According to HSE06 on r2SCAN geometries, an O atom (bonded to 2 In and 2 Zn; 3.83 Å from the defect) at interstitial H (charge -1; as a hydroxyl; nearest metals Zn at 2.4 Å, Zn at 2.4 Å, In at 2.5 Å, Ga at 2.6 Å and In at 2.6 Å) in InGaZnO$_{4}$ quenched into the amorphous state at 270 K ps⁻¹ (remark: such values missed their lab check; a learned potential made the glass; metals trap two of the electrons, and in HSE06 such forms are almost never as stable as charge +1) has a NQCC C_Q for ¹⁷O of 2.98 MHz.